Simulation summary

Compound	Symmetry	Case	Theory	Remark	Result
bare (001) surface of the monoclinic polymorph of ZrO2	-	ordered monolayer of the amine C12H27N (R-NH2 → RNH2*, R = dodecyl), molecular coverage 3.73 nm⁻², 1 per periodic cell	r2SCAN+rVV10 on rev-vdW-DF2 geometries	not checked against measurements; the surface may rebuild to a lower form	reaction energy per molecule relative to the uncoated surface and gas-phase molecules (negative = favorable) -2.50 eV
amorphous Ga-Zn mixed oxide with a molar Ga-to-Zn ratio of 5:1	-	O atom (bonded to 3 Ga; 1.69 Å from the defect) at an O vacancy (charge +2; the missing O was bonded to 2 Ga and 1 Zn; nearest metals Ga at 1.6 Å, Ga at 2.4 Å, Zn at 2.8 Å, Ga at 3.4 Å and Ga at 3.6 Å)	HSE06 on r2SCAN geometries	such values missed their lab check; a learned potential made the glass	¹⁷O NMR quadrupolar coupling parameter C_Q 6.89 MHz
GaN	-	Mn–F complex (Mn(Ga)–F(i)), charge -1, spin 2, about Cs symmetry, nucleus: Ga with 4 N at 1.94 to 1.95 Å, 3.19 Å from the atom with the most spin, mean of 2 alike	r2SCAN on HSE06 geometries	-	⁶⁹Ga quadrupole coupling constant 2.22 MHz; spin density integrated over the atom's Voronoi cell 0.010 electrons
amorphous In-Zn mixed oxide with a molar In-to-Zn ratio of 5:1	-	O atom (bonded to 3 In at 2.11 Å), quenched structure 5, no defects	r2SCAN with semicore states	such values missed their lab check; a learned potential made the glass	¹⁷O NMR quadrupolar coupling parameter C_Q 3.23 MHz
Si(100)-(2×1):F with one F on each dimer atom	-	etch step F(g) → F (on the site's own Si), with the surface's Ge-Si (the named bond) parted (the first reaction of F• near the Si-Ge back bond of (*Ge)2(*SiF)SiF; Ge in place of two of the site's Si neighbours), 1.18 nm² surface cell	rev-vdW-DF2//r2SCAN+rVV10	r2SCAN+rVV10 missed its lab check on barriers; a barrierless path may exist; a lower path may exist; another bond may react more easily; its electronic state is in doubt; semilocal DFT tends to lower or remove radicals' barriers; the etchant has already bound at the start; the path was followed in a higher electronic state; the saddle covers only part of the step; the saddle may be that of another motion	transition-state energy relative to the final state, ETS − EFS 1.24 eV
amorphous Ga-Zn oxide (Ga:Zn = 2:1)	-	O atom (bonded to 3 Ga; 3.17 Å from the defect) at an O vacancy (charge 0; the missing O was bonded to 2 Ga and 1 Zn; nearest metals Ga at 1.5 Å, Ga at 1.5 Å, Zn at 2.3 Å, Ga at 2.9 Å and Ga at 3.3 Å)	r²SCAN	such values missed their lab check; a learned potential made the glass; the sign means little, as η is near 1	¹⁷O NMR quadrupolar coupling parameter C_Q -4.08 MHz; η (EFG) 0.95
[Ag(C2H2N3)2]⁻(aq)	-	linear, singlet, ligand bound by 2 ring N; ligand, in any protonation state: 1,2,4-triazole	B3LYP-D4/C-PCM with 12 explicit outer waters	-	⟨r(Ag–N_ring)⟩ 2.087 angstrom; count of donated hydrogen bonds to outer-sphere water 0.00; hydrogen-bond number NHB (donor: outer waters, acceptor: solute) 6
Ge dangling bond (backed by three Ge) with added F near the interface of GeO2 on Ge(001) (model 2)	-	2.3 angstroms inside the germanium from interface 1	r²SCAN	one site in one model; the site was built around H, so may be tight; a lower structure may be missing; not checked against measurements	BE w.r.t. interstitial F at 8.8 Å into Ge (BE > 0 if bound, EF = E_VBM of Ge) 1.90 eV; binding energy relative to interstitial F at a depth of 8.8 Å in the Ge (positive if bound) with the Fermi level at Ge midgap 1.63 eV; E_bind w.r.t. interstitial F lying 8.8 Å into the Ge (εF = E_CBM of Ge, positive if exothermic) 1.37 eV
Sr/Ti co-substituted wurtzite GaN with cation-site fractions of 25% Sr and 25% Ti	-	0 GPa, Ga24Sr12Ti12N48 quasirandom supercell, single configuration	DFT-LDA	not checked against measurements	piezoelectric coupling coefficient kt^2 6.0 %
zircon-type HfSiO4	-	B–P complex (BSi–PSi), charge -1, spin 1/2, about C1 symmetry, nucleus: O with 1 P at 1.60 Å and 2 Hf at 2.21 to 2.28 Å, 1.6 Å from the atom with the most spin	DD-PBE0 on HSE06 geometries	this charge is never the stable one	Fermi contact hyperfine coupling a_iso of ¹⁷O -15.6 MHz; axial component of the ¹⁷O hyperfine tensor, (A∥ − A_iso)/2 -3.85 MHz; ¹⁷O quadrupolar coupling constant CQ -5.78 MHz; spin density integrated over the atom's Voronoi cell 0.023 electrons
CoCp2 adsorbed on fluorinated rutile SnO2(110), with 4.7 terminal F and 4.7 bridging F per nm²	-	adsorbed without dissociation, 0.78/nm²	r2SCAN+rVV10	a self-trapped state could be lower; the gap nearly closes, so it's sensitive to the cell and method	smallest interatomic distance between non-bonded adsorbate H and surface Sn atoms 3.30 angstrom; largest Δr(Co–C) upon adsorption -0.102 angstrom; largest change in C-C bond length on adsorption 0.019 angstrom
cubic TaN	Fm-3m	freestanding NW (wire axis ∥ [100], D = 0.74 nm), wire stoichiometry Ta9N9, 18 atoms in the 1D unit cell, temperature 300 K, axial current flow	PBEsol + non-self-consistent spin-orbit coupling on rescaled r2SCAN geometries	not checked against measurements	G_ball 5.99 G₀; ballistic conductance per unit cross-sectional area 1.08 ×10¹⁵ S/m²; specific ballistic conductance (G/A) divided by its bulk value 0.763; electrical conductivity normalized to the bulk value for the same constant relaxation time 0.606
rupture of the In–O linkage of In(OH)2(H2O)-OIn(OH)2(H2O) (a molecular model of In2O3) in water on attack by HO2⁻ (whose O–O linkage stays intact)	-	with 3 extra explicit water molecules and 1 M etchant, route where the new group first attaches to the metal	ωB97M-V/SMD//B3LYP-D4	this method missed its lab check; the metal has fewer neighbors than in many solids, so may react far more easily than its film; the metal may hold too few waters; ωB97M-V's barriers on metals are below measured ones; forms with a further bridge, which can be much lower, were left out	per-bond log10 TST rate (rate in s⁻¹) for 1 M etchant at T = 25 °C 6.2
clean β-Si3N4(10-10) surface	-	surface Si atom (bonded to 4 N; 0.6 Å below the adsorbate-free surface's top heavy atom; one of 3 alike) beside intact adsorbed EtOH, surface concentration Γ = 0.76 nm⁻²	r2SCAN+rVV10	a bond of the surface opens	distance from Si to its nearest bonded N neighbour 1.68 angstrom; longest Si–N bond 2.09 angstrom
adsorbed W monomer on compressively strained Al(111) (1.5%, biaxial)	-	-	RPBE	the same calculation in r2SCAN+rVV10 missed its lab check on metal adatoms; the adatom is metastable, as it's lower once it enters or rearranges the surface	adsorption energy relative to the free atom (negative = bound) -3.571 eV
M-phase (P21/c) Hf0.5Zr0.5O2 (011) film with 8 layers of metal ions and vacuum on both sides	-	alternating Hf and Zr planes, 3 HF adsorbed per 38 Å² cell on each surface	r2SCAN+rVV10	not checked against measurements; sensitive to the arrangement of H	average bond length d of OH with 3 cation neighbors on the higher-vacuum-level side 2.27 angstrom; mean q_Bader of OH bound to 3 cations (face with higher E_vac) -0.68 e; mean d(cation–H2O) for H2O bonded to 1 cation on the face with higher E_vac 2.31 angstrom; mean net charge per H2O from Bader analysis (bound to 1 cation, higher-vacuum-level face) 0.05 e
solid SnF4	I4/mmm	etch reaction SnF4(s) + CH3COOH(g) → SnF3(CH3COO)(g) + HF(g)	ωB97M-V//r2SCAN+rVV10	only r2SCAN+rVV10 has a lab check's verdict	overall reaction energy per atom removed 1.66 eV
protolytic elimination of HCl from RuHCl3 + H2 to form RuH2Cl2 in the gas phase	-	-	ωB97M-V//ωB97X-D3(BJ)	this method missed its lab check on transition metals' reaction enthalpies; a ground state's spin is unsure	ΔH of reaction at 298 K -12.5 kJ/mol; Gibbs free energy of the products relative to the reactants at 100 °C and 1 bar -26.6 kJ/mol; Gibbs free energy of the products relative to the reactants at 200 °C and 1 bar -30.4 kJ/mol; Gibbs free energy of the products relative to the reactants at 300 °C and 1 bar -34.1 kJ/mol; Gibbs free energy of the products relative to the reactants at 400 °C and 1 bar -37.7 kJ/mol
SiH2Cl on the CH3O-modified NbSi2(10-12) slab (silicon termination, initial CH3O surface density 7.8 per nm²)	-	surface cell area 1.53 nm²	RPBE//rev-vdW-DF2	the same calculation in rev-vdW-DF2 missed its lab check on clean surfaces; the surface itself rearranges	E_f [SiH4(g)/HCl(g)/H2(g) reference] 0.42 eV; ΔE_ads relative to the clean surface (positive = weaker adsorption) 1.44 eV
Ge_Ti in TiSi(210) (Si/Ti-terminated, site depth 0.4 Å)	-	unit-cell axes b < c < a	r2SCAN+rVV10 on rescaled rev-vdW-DF2 geometries	the same calculation in rev-vdW-DF2 missed its lab check on pure metals	ΔE_sub (Ge from Ge(s), Ti to Ti(s)) 2.33 eV; energy change on moving the impurity to this site from an equivalent site 5.1 Å below the surface -2.22 eV
Cu3Al	Pmmn	free-standing 1.26 nm thick (100) film, with the a axis shorter than b, 6 atomic layers	r²SCAN	this method missed its lab check on elements' work functions	workfunction ϕ 4.88 eV
zincblende BN	-	vacancy–H complex (V(B)–H(i)), charge -1, spin 1/2, about Cs symmetry, nucleus: H with 1 N at 1.04 Å, part of the defect, 2.09 Å from the atom with the most spin	HSE	-	isotropic ¹H HFCC a_iso 1.64 MHz; ¹H anisotropic hyperfine constant b (A∥ = a + 2b) 6.55 MHz; spin density integrated over the atom's Voronoi cell 0.014 electrons
tetragonal SrTiO3	I4/mcm	substitutional Hg on the Ti site (HgTi), charge -1, spin 1/2, about C1 symmetry, nucleus: O with 1 Ti at 1.78 Å, 1 Hg at 2.24 Å and 3 Sr at 2.47 to 2.99 Å, 2.24 Å from the atom with the most spin	HSE	this charge is never the stable one; some of the distortion may be the host's own	¹⁷O principal hyperfine coupling constant (smallest in magnitude) 9.41 MHz; intermediate-magnitude principal value of the ¹⁷O hyperfine tensor 9.53 MHz; principal component of A(¹⁷O) with the largest absolute value 11.0 MHz; core contribution to the ¹⁷O Fermi contact term -0.71 MHz
SiHCl3 adsorbed on Ni/Si-terminated NiSi(111) precovered with 6.9 Cl per nm²	-	1.16 nm² cell	rev-vdW-DF2	-	d_Cl–Si of the adsorbed species 2.04 angstrom; d_Si–H of the adsorbed species 1.48 angstrom
cubic TaC	Fm-3m	I interstitial migration, I on the C site with that atom kicked out in the ground state, at the highest saddle point for 3D diffusion, where I has 4 C and 4 Ta neighbors	r²SCAN	-	energy ħω of the lower of the two I modes transverse to the diffusion path (frozen lattice) 35 meV; upper local-mode energy ħω_⊥ of iodine transverse to the path (frozen host) 35 meV
gaseous tBuCl	-	name: tert-butyl chloride	binary-encounter-Bethe (BEB) theory on G0W0 levels//ωB97X-D3(BJ)	not checked against measurements	total electron-impact ionization cross section Q_ion(12 eV) 0.262 Å²; total electron-impact ionization cross section Q_ion(15 eV) 1.67 Å²; total electron-impact ionization cross section Q_ion(20 eV) 5.15 Å²; total electron-impact ionization cross section Q_ion(30 eV) 10.2 Å²; total electron-impact ionization cross section Q_ion(50 eV) 14.3 Å²; total electron-impact ionization cross section Q_ion(70 eV) 15.0 Å²
monoclinic HfO2	-	B interstitial defect (B(i))	r2SCAN with HSE06 band edges	a lower state may be missing; a further charge may be stable	minimum stable charge state -3 e
α-phase Ga2O3 (space group R-3c) with 4.17% of the O atoms replaced by Cl (2.6×10²¹ cm⁻³)	-	neutral dopants on a regular lattice, r2SCAN cell of the dopant-free crystal, SOC off	TASK on r2SCAN geometries	not checked against measurements	electron Fermi energy (EF − Ec) from the unperturbed host band structure at the same carrier concentration 1.726 eV; g(EF) of the undoped host in the rigid-band model at equal electron concentration 3.1e+21 per eV per cm³
amorphous In-Ga-Zn oxide (In:Ga:Zn = 1:2:1)	-	Ga atom (bonded to 5 O; 3.92 Å from the defect) at an O vacancy holding one H (charge +1; as H on metal; the missing O was bonded to 1 In and 2 Ga; nearest metals Ga at 1.9 Å, In at 2.1 Å, Ga at 2.4 Å, Zn at 2.8 Å and In at 3.6 Å)	r²SCAN	such values missed their lab check; a learned potential made the glass	quadrupole interaction constant C_Q of the ⁷¹Ga nucleus 19.8 MHz; η (EFG) 0.18
Hf-N cleavage by aqueous HF2⁻ etchant on surface-oxidized Hf nitride (surface cluster model Hf(OH)3-NHHf(OH)3)	-	with 3 extra explicit water molecules and 1 M etchant, route where the new group first attaches to the metal	PBE0-D3(BJ)/SMD//B3LYP-D4	this method missed its lab check; the change with temperature is unreliable; rough, as its top isn't a saddle; the metal has fewer neighbors than in many solids, so may react far more easily than its film; the metal may hold too few waters; ωB97M-V's barriers on metals are below measured ones; forms with a further bridge, which can be much lower, were left out	per-bond log10 TST rate (rate in s⁻¹) for 1 M etchant at T = 80 °C 4.0
Al2Sc	Fd-3m	free-standing 0.65 nm thick (111) film, 5 atomic layers, both faces Al-terminated and cut 1.64 Å above the next Sc layer, 300 K, current along [10-1], by projection on atomic spheres	r²SCAN	very sensitive to the Fermi level	ballistic conductance projected onto layer 1 from the top (Al), normalised to the total 12.8 %; ballistic conductance projected onto layer 2 from the top (Sc), normalised to the total 36.9 %; ballistic conductance projected onto layer 3 from the top (Al), normalised to the total 0.6 %
monoclinic InGaZnO4	P2/m	Mg–W complex (MgZn–WIn), Ga and Zn ordered in rows, charge +1, spin 1, on the In site with 6 O at a mean 2.19 Å, about C1 symmetry, nucleus: W with 6 O at 2.02 to 2.12 Å, part of the defect and with the most spin	HSE	transition-metal guests' couplings missed their lab check; sensitive to the k-mesh; much of the isotropic part may be the PAW potential's error; the PAW potential made test molecules' isotropic parts too large; rough, as it's sensitive to the k-mesh; the orbital term is left out, and may be large; the isotropic part lacks core polarization; in a test radical the isotropic part was over 25% off the all-electron value	principal ¹⁸³W hyperfine coupling constant (smallest in magnitude) -78.3 MHz; ¹⁸³W hyperfine tensor principal value of intermediate magnitude -126 MHz; tungsten-183 hyperfine interaction tensor eigenvalue of greatest magnitude -131 MHz